Calculated properties

According to r²SCAN, W2Mo (space group Fmmm) has a reflectance (450 nm) of 54 %, a reflectance (550 nm) of 57 %, a reflectance (633 nm) of 56 % and a reflectance (650 nm) of 56 %.
According to r²SCAN, FeCu2Zn (space group P4mm) has a resistivity times mean free path along worst axis of 10.6 ×10⁻¹⁶ Ω m² and a spin polarisation of current of 51 %.
According to r²SCAN, Ba2In6Sn (space group P-3m1) has a formation energy of -0.5 eV per atom.
According to HSE06, Mn5SnBr12 (space group C2/m) has a theoretical band gap of 3.5 eV.
According to r²SCAN, Ni2Pt6Sn (space group C2/m) has a volume of 15 Å³ per atom.
According to r²SCAN, Y5Co2Sn (space group I4/mcm) has a mean Bader basin volume (Y) of 19.8 Å³, a mean Bader basin volume (Co) of 28.7 Å³ and a mean Bader basin volume (Sn) of 46.0 Å³.
At the r²SCAN level, Ca2CuZn (space group P4/mmm) shows a mean Bader charge (Ca) of 1.29 e, a mean Bader charge (Cu) of -1.31 e and a mean Bader charge (Zn) of -1.26 e.
At the r²SCAN level, FeGa2SeS3 (space group P1) shows a bulk modulus of 46 GPa.
According to r²SCAN, ordered HfGa0.75Al0.25 (space group Pmm2) has a shear modulus of 75.5 GPa, a Young's modulus of 189 GPa, a Poisson ratio of 0.26, a density of 10.6 g/cm³, a hydrostatic bulk modulus of 128 GPa and a universal anisotropy index of 1.2.
According to r²SCAN, LaAu11Al (space group C2/m) has a volume of 19 Å³ per atom.
At the r2SCAN+U level, manganese(III) metaphosphate (space group Cc) shows a hole mass (at 18° from [10−1]) of 8.3 m_e and a hole mass (at 9° from [101]) of 28 m_e.
According to HSE06, Ce4WO10 (space group I4/m) has a theoretical band gap of 1.3 eV.
According to r²SCAN, Sc3CoRu2Ga3 (space group P-62m) has a states at the Fermi level of 0.63 per eV per atom.
At the r²SCAN level, K2HfTeO6 (space group Fm-3m) shows a field gradient Vzz (K) of 0.00 ×10²¹ V/m², a field gradient Vzz (Hf) of 0.00 ×10²¹ V/m², a field gradient Vzz (Te) of 0.00 ×10²¹ V/m², a field gradient Vzz (O) of 12.1 ×10²¹ V/m², a field gradient's asymmetry (O) of 0.00 and a quadrupole coupling size (O) of 7.50 MHz.
According to HSE06, C16H12N2O2 (space group P-1) has a theoretical band gap of 3.6 eV.
At the r²SCAN level, Li2Sn5 (space group P4/mbm) shows a reflectance (450 nm) of 88 %, a reflectance (550 nm) of 88 %, a reflectance (633 nm) of 87 % and a reflectance (650 nm) of 87 %.